Calculated properties

In₂Al₃P₅ (R3m, rhombohedral), -2% (0001) biaxial strain by GGA-PBEsol → electron band mass 0.34 m_e